[r²SCAN with a full core hole] amorphous ternary oxide containing indium and zinc in a mole ratio of 1 to 3, O atom (neighbours Zn at 2.04 Å (which has 4 O), Zn at 2.12 Å (5 O), In at 2.14 Å (6 O), In at 2.17 Å (5 O)), quenched structure 5, no defects, broadening of 1 eV, energy axis shifted so the ZnO peak matches experiment (remark: not checked against measurements; a learned potential made the glass): absolute height of the 1st of 2 peaks in the oxygen K-edge absorption spectrum = 1.07 Mb, absolute height of the 2nd of 2 peaks in the oxygen K-edge absorption spectrum = 0.82 Mb
[PBE0-D3(BJ)//ωB97X-D3(BJ)] gas-phase protolysis YCp3 + HCOOH → Y(HCOO)Cp2 + CpH (remark: the same calculation in ωB97M-V missed its lab check on activation energies): 298 K activation enthalpy for the singlet channel measured from the separated-reactant asymptote = -33.0 kJ mol⁻¹
[DFT (r2SCAN)] substitutional P at the Σ5(310)[001] symmetric tilt grain boundary in fcc Cu, 1 P per 0.20 nm² of GB, tension ⊥ GB, 0 K, fixed lateral cell, 40-site bicrystal, min. lateral size 3.6 Å, GB–GB distance 12 Å (remark: not checked against measurements): change in ideal tensile strength relative to the clean grain boundary = -30.2 %
[r²SCAN with semicore states] amorphous In-Ga-Zn oxide (In:Ga:Zn = 1:4:1), O atom (bonded to 1 In, 1 Ga and 1 Zn at 1.84 to 2.26 Å), defect-free, quenched sample 5 (remark: such values missed their lab check; a learned potential made the glass): ¹⁷O quadrupolar coupling constant C_Q = 5.15 MHz
[DD-PBE0 on HSE06 geometries] Si2N2O in Cmc21, P on Si's site next to P on Si's site, charge -1, spin 1/2, about C1 symmetry, nucleus: P with 3 N at 1.53 to 1.69 Å and 1 O at 1.59 Å, part of the defect, 4.84 Å from the atom with the most spin (remark: this charge is never the stable one): net unpaired spin inside the atomic Voronoi polyhedron = 0.000 electrons
[DFT (r2SCAN)] amorphous ternary oxide containing indium and zinc in a mole ratio of 1 to 2, In atom (bonded to 6 O; 2.20 Å from the defect) at an O vacancy (charge +2; the missing O was bonded to 2 In and 2 Zn; nearest metals In at 2.2 Å, Zn at 2.2 Å, In at 2.3 Å, Zn at 2.8 Å and Zn at 3.4 Å) (remark: not checked against measurements; a learned potential made the glass; without the cell's charged background, about 0.2 eV higher per unit of positive charge; with the core hole its sign may differ): In 1s BE shift (initial state only) vs. mean In BE of the defect-free film = 0.16 eV, initial-state In 1s core-level binding energy shift relative to the same atom in the defect-free structure = -0.05 eV
[DFT (r2SCAN)] pentatungsten trisilicide in I4/mcm, W₅Si₃ prototype, [100] tensile loading, all other stresses zero: σ_true at 15% tensile strain = 24.4 GPa, σ_true at 17.5% tensile strain = 24.8 GPa, σ_true at 20% tensile strain = 24.5 GPa, σ_true at 22.5% tensile strain = 24.5 GPa, σ_true at 25% tensile strain = 23.2 GPa
[DFT-PBEsol] monoclinic (P21/c) ZrO2 with Al on 12.5% of the cation sites and compensating vacancies on 3.12% of the O sites, with the dopants filling adjacent cation planes in turn, normal to the polar phase's c axis, stress-free, Zr28Al4O62 cell: ε_r^S (static, mean) = 19.6, lowest eigenvalue of the clamped static dielectric tensor = 16.8, median principal value of the static relative permittivity tensor, constant strain = 19.4, maximum principal value of the clamped static dielectric tensor (constant strain) = 22.6
[r²SCAN+rVV10] Y,H-codoped polar orthorhombic ZrO₂ (Pca2₁) with Y on 3.12% of cation sites and H on 1.56% of anion sites, no applied stress, one SQS realization with cell contents Zr₃₁YO₆₃H: volume/cation = 34.03 Å3, avg. polar displacement of anions vs. ideal fluorite lattice sites = 0.283 Å
[r²SCAN-D4/SMD//B3LYP-D4] the aqueous cleavage of the Si-O bond of Si(OH)3-OH by OH⁻ with N(CH3)4⁺, 3 further explicit waters, etchant at 1 mol/L, its parts already together, associative path (remark: this method missed its lab check; the change with temperature is unreliable): log10 of the pseudo-first-order Eyring rate constant per bond in s⁻¹ at 80 °C and 1 mol/L preassociated etchant = 5.2
[ωB97X-D3(BJ)] gas-phase ligand exchange Cu(dmap)2 + SiH2Cl2 → CuH(dmap) + SiHCl2OCH(CH2N(CH3)2)(CH3), dmap: 1-dimethylamino-2-propoxide: ΔS_r(T = 298 K, P = 1 bar) = 17.9 J/(mol K), vibrational zero-point term in Δ_rH = 1.5 kJ mol⁻¹
[hybrid DFT (HSE06)] silicon, Bi-vacancy complex, charge -1, spin 1, about C3v symmetry, nucleus: Si with 4 Si at 2.36 Å, 3.91 Å from the atom with the most spin, mean of 3 alike (remark: the isotropic part lacks core polarization): ²⁹Si principal hyperfine coupling constant (smallest in magnitude) = -7.04 MHz, ²⁹Si A-tensor principal component of second-largest magnitude = -7.21 MHz, ²⁹Si principal hyperfine coupling constant of largest magnitude = -11.4 MHz
[r²SCAN+rVV10] As₂Se₃ (amorphous), reaction As-As + HCl → As-Cl + H-As of one molecule with one As-As bond, at one 2.52 Å bond picked as typical, with the attacked As bonded to 2 Se and 1 As, and the leaving As to 2 Se and 1 As at angles of 93° and 106° to the bond, in the product (remark: a learned potential made the glass): Bader charge on As at the site of attack = 0.69 e, Bader charge on the leaving As atom = 0.65 e, q_Bader(Cl of the molecule) = -0.53 e, AIM charge on the hydrogen atom being transferred = -0.22 e
[G0W0@ωB97X-D3(BJ)//ωB97X-D3(BJ)] gaseous LaCl2, name: lanthanum dichloride (remark: not checked against measurements): binding energy of occupied level 7 counted down from the HOMO, degenerate levels counted once = 23.4 eV, binding energy of occupied level 8 counted down from the HOMO, degenerate levels counted once = 26.5 eV, binding energy of occupied level 9 counted down from the HOMO, degenerate levels counted once = 27.1 eV, binding energy of occupied level 10 counted down from the HOMO, degenerate levels counted once = 27.1 eV
[rev-vdW-DF2] an adlayer of CO on Al/Cu-terminated η2-CuAl(001) (axes b < c < a), 1.23 nm² cell (remark: not checked against measurements; the surface itself rearranges; a forced packing, past saturation): mean adsorption energy per adsorbate at 13.0 per nm² (negative values mean binding) = -0.51 eV
[r²SCAN+rVV10] amorphous Si₃N₄ (F: 4.3 nm⁻², NH: 4.3 nm⁻²), W atom (in F5W; bonded to 5 F, and to N of the surface) of reacted WF6 (split into F5W (on N) and F (on Si)), surface concentration Γ = 0.86 nm⁻² (remark: one small patch, and a learned potential made the glass; the surface is metastable, as it has a lower form; other products may be lower): shortest W-F bond distance = 1.84 Å, longest W–F bond = 1.88 Å, length of the W-N bond to the substrate = 1.94 Å, vertical distance above the highest heavy atom of the adsorbate-free surface = 1.1 Å
[DD-r²SCAN] rhombohedral lanthanum aluminate, Mn-for-Al substitution, lowest-energy configuration for each charge state (remark: rough, as the host's stress is far from linear; the supercell may bias an open shell's anisotropy; not checked against measurements): linear strain dependence of the formation energy under in-plane biaxial tension on (001), defect charge -1, Fermi level pinned at the valence band edge = -301 meV/%, strain derivative of the defect formation energy under uniaxial tension along [100], charge state -1, Fermi level at the VBM = -71 meV/%
[r²SCAN on r²SCAN+rVV10 geometries] adsorbate-free Co (0001) facet, surface Co atom (bonded to 9 Co, and to O of the adsorbate; 0.1 Å above the adsorbate-free surface's top heavy atom; one of 4 alike) beside the adsorbed product of the step O2 → O* + O* (O2 dissociates at its O-O bond), surface concentration Γ = 1.19 nm⁻² (remark: the product may have lower forms): ground-state Bader charge of Co = 0.28 e, Bader charge on core-ionised Co, counting the hole's positive charge = 0.12 e, Co local magnetic moment (spin part, ground state) = 1.91 μB, local spin moment of Co in the presence of the core hole = 0.58 μB
[DFT (r2SCAN)] NbN in P-6m2, Os migration by the interstitial mechanism (remark: not checked against measurements): activation energy for migration within the (001) plane = 1.33 eV, barrier to long-range 3D migration = 2.59 eV, formation energy of the highest transition state for Os migration, referenced to bulk Os = 13.25 eV
[DFT (r2SCAN)] Si at the Σ3 CSL twist boundary on the (110) plane of bcc W, solute coverage of 1.17 nm⁻² (remark: this method missed its lab check): solute segregation energy from its most stable site in bulk W to the most favourable segregation site (negative for exothermic segregation) = -0.35 eV
[DFT (r2SCAN)] F-43m CdTe containing 2.3×10²⁰ cm⁻³ of Br_Te defects (1.56% of Te sites), periodically repeated neutral impurity, at the pure host's r2SCAN+rVV10 lattice constants, SOC not included (remark: not checked against measurements): doped-to-undoped band velocity ratio at the Fermi surface, corrected for supercell band folding = 0.97, spectral weight retained by the unfolded band at E_F = 88 %, proportion of the band's wavefunction weight on Br sites at E = E_F = 1.5 %, projected weight of the undoped band on the atom to be replaced, at the Fermi surface = 0.9 %
[HISS] a-In-Zn-O (In:Zn = 5:1) containing an O_i defect, at a site where it rests at charge 0 as a peroxide ion, with O bonded to In at 2.31 Å, In at 2.36 Å, In at 2.42 Å, and O bonded to Zn at 2.06 Å, In at 2.20 Å, In at 2.39 Å (remark: a learned potential made the glass; not checked against measurements, and a related check on crystals missed; a single hole may be bound too weakly; one site in one model; a lower form of another sort isn't counted): (0/-1) charge transition level below the CBM = -0.08 eV, (-1/-2) charge transition level below the CBM = 1.43 eV, (-1/-2) charge transition level above the VBM = 1.49 eV
[rev-vdW-DF2 with HSE06 band edges] yttrium aluminum garnet (YAG), Pd-for-Y substitution, μ_i = μ_i(pure element) for every species (remark: not checked against measurements): formation energy for E_F in the middle of the band gap = 10.16 eV, lowest-formation-energy charge state at midgap = -1 e
[HSE06 on r²SCAN geometries] a-In₂O₃, O atom (neighbours In at 2.10 Å (which has 5 O), In at 2.10 Å (4 O), In at 2.26 Å (5 O), In at 2.34 Å (5 O); 2.89 Å from the defect) at an O vacancy holding one H (charge 0; as H on metal; the missing O was bonded to 4 In; nearest metals In at 2.4 Å, In at 2.5 Å, In at 2.5 Å, In at 2.5 Å and In at 2.6 Å) (remark: not checked against measurements; a learned potential made the glass; it may ionize in a larger cell; this form is never the stable one in HSE06): contact hyperfine parameter for O-17 = -54.3 MHz, principal ¹⁷O hyperfine coupling constant of smallest magnitude = -44.7 MHz, intermediate-magnitude principal value of the ¹⁷O hyperfine tensor = -44.8 MHz, largest-magnitude principal component of the oxygen-17 hyperfine interaction = -73.4 MHz
[r²SCAN+rVV10] fivefold site on the (01-12) surface of GaF₃, reaction Ga* + 3 F* + 2 Hacnac(g) → Ga vacancy + GaF(acnac)2(g) + 2 HF(g) (acnac = 4-iminopent-2-en-2-olate) at a top Ga atom (originally bonded to 5 F), cell area 2.01 nm² (remark: this method missed its lab check on which materials etch): overall reaction energy, normalized per atom removed = 3.54 eV
[ωB97M-V/C-PCM//B3LYP-D4] reaction of S(O)₂(OH)(OOH) with Si(SiH₃)₄ in water to give H₂SO₄ and Si(SiH₃)₃(OSiH₃), undissociated species, c = 1 mol/L, pure H2O as implicit solvent only (remark: checked against only a few measurements): G(products) − G(reactants) at 25 °C = -488.2 kJ mol⁻¹
[RPBE//rev-vdW-DF2] SiH2Cl2 adsorbed on Ru/Si-terminated CsCl-type RuSi(110) precovered with 7.2 Cl per nm², 0.97 nm² cell (remark: a rough estimate, and no saddle): penetration barrier through the adlayer, relative to the gas-phase molecule = 0.94 eV
[rev-vdW-DF2] Ni(111) (clean surface), ordered monolayer of the carboxylic acid C12H25NO2 (R-COOH → RCOO* + ½ H2, R = 11-aminoundecyl), grafting density 5.5 molecules/nm², 2 per simulation cell (remark: not checked against measurements; uncertain by about 0.2 μB): Δμ_spin of the ferromagnetic slab (coated − uncoated) = 0.2 μB per molecule
[DFT (r2SCAN)] interstitial La in a-SiCN:H with 21 at.% H, q = +1, mean over supercells (remark: the glass is a bond-switching model): Bader charge of La at the migration saddle point = 1.88 e, N↑ − N↓ at the saddle point of migration = 0.0 μB, d_NN(La) at the migration transition state = 2.28 Å, glass strain energy at the top of the migration barrier = 3.93 eV
[r²SCAN molecular dynamics] hydroxylated monoclinic HfO₂ (-111) with terminal and bridging OH densities of 2.3 and 2.3 nm⁻², recoil ejection of OH from the surface, 8.009 eV center-of-mass recoil of OH along the outward normal, with its O atom 1.22 Å below the highest atom and 2 O-Hf bonds to the substrate, cell area 1.31 nm², T = 0 K, one trajectory: ΔPE at 5.77 fs = 1.19 eV, ΔPE at 12.19 fs = 2.93 eV, ΔPE at 19.66 fs = 4.29 eV, ΔPE at 28.43 fs = 5.31 eV, ΔPE at 38.65 fs = 5.83 eV, ΔPE at 50.05 fs = 6.08 eV
[optB88-vdW//rev-vdW-DF2] dissociation step *CH₂C(CH)CH → *CH₂CCH + *CH on the (110) facet of RuAl terminated by both Al and Ru (remark: the same calculation in rev-vdW-DF2 missed its lab check): forward barrier E_a,fwd, referenced to the adsorbed reactant = 0.24 eV
[harmonic transition-state theory on r²SCAN+rVV10//rev-vdW-DF2] Rh(acac)(CO)₂(a) → Rh(CH₃C(O)CHC(CH₂)O)(CO)₂(a) + H(a) over Rh(211) with 7.9 nm⁻² of preadsorbed O, 1.78 nm² cell, acac: acetylacetonate (remark: the same calculation in rev-vdW-DF2 missed its lab check on clean surfaces' barriers; the layer rearranges into a higher form than its reference, and a lower one may exist; the slab's lower magnetic state isn't used; may be too fast, as any rise to the separated fragments isn't counted): log10 of the unblocked reaction probability per gas-surface encounter at 300 °C (no blocking by the layer) = 0.0